At the HISS level, a (110) slab of tetragonal HfZr₃CN₃ (No. 99) (9.1 Å thick) shows a calculated band gap of 0.00 eV.
At the SevenNet-0 (machine-learned potential) level, a neutral Zn-on-In antisite in ZnIn2Se4 (P-42m) (28-atom cell, from the pure elements) shows a formation energy of 0.35 eV.
At the evGW@r2SCAN level, monoclinic Bi₄SnSiO₁₀ (No. 8) shows a calculated band gap of 3.90 eV.
According to DFT-r2SCAN, Rh substituting for Si in β-Y2Si2O7 (C2/m) (1 in 6) has a net spin moment of the cell of 1 μB and a largest spin moment on one atom of 0.498 μB.
At the DFT-r2SCAN level, a neutral Ir-on-Mg antisite (IrMg) in trigonal Mg₃Y₃IrAgCu (No. 143) (supercell size: 27 atoms) shows a mean outward shift of the defect site's first shell of neighbours of -0.086 Å and a largest shift of a host atom of 0.238 Å.
At the BEEF-vdW level, triclinic SrBi₂HfS₅O (No. 1) (remark: doubtful: it includes the strain energy of another functional's geometry) shows a formation energy of -1.34 eV/atom.
According to DFT-r2SCAN, a neutral I-on-Yb antisite (IYb) in tetragonal YbBi₂O₄I (No. 123) (supercell size: 32 atoms) has a mean outward shift of the defect site's first shell of neighbours of -0.066 Å and a largest shift of a host atom of 0.081 Å.
At the HISS+SOC level, a (100) slab of tetragonal Cu₂InAlTe₄ (No. 82) (15.2 Å thick) shows an ionization potential of 5.30 eV.
According to DFT-PBEsol, the (10-10) surface of Cs4BeP2 (R-3m) (8.6 Å film) has a surface energy of 0.29 J/m2.
At the PET-MAD-S 1.6+D3(BJ) (machine-learned potential) level, I substituting for Te (next to 1 Ag and 2 In) in AgIn5Te8 (P-42m) (1 in 16) shows a substitution energy of -0.30 eV.
According to MS-B86bl, orthorhombic Rh₅Cu₂ (No. 71) (remark: doubtful: it includes the strain energy of another functional's geometry) has a formation energy of 0.06 eV/atom.
At the SOGGA level, Ta replacing In (TaIn) in WZ InP (1-in-18 replacement) (remark: doubtful: the moment doesn't fit the electron count, so bands are partly filled on this k-mesh) shows a net spin moment of the cell of 1.75 μB and a largest spin moment on one atom of 0.876 μB.
At the DFT-r2SCAN level, monoclinic Mg₄La₆BC (No. 12) shows an energy of mixing from Mg2La3C and Mg2La3B in the Cmmm structure of 1.224 meV/atom.
At the rev-vdW-DF2 level, As substituting for Se (site 6 of 7) in Sn3GeSSe7 (P3m1) (1 in 21) (remark: doubtful: it relaxed to a cell whose proportions differ from the given one's by over 8%) shows a calculated gap between filled and empty levels of 0.000 eV.
According to r2SCAN+rVV10, monoclinic IrNiSe₄ (No. 12) has a volume of 19.1 Å³/atom.
At the DFT-r2SCAN level, a neutral vacancy on the Zn sublattice (VZn) (site 2 of 2) in triclinic BeCd₃Zn₂Te₆ (No. 1) (supercell size: 24 atoms) shows a calculated widest gap near the Fermi level of 1.774 eV and a calculated gap between filled and empty levels of 0.000 eV.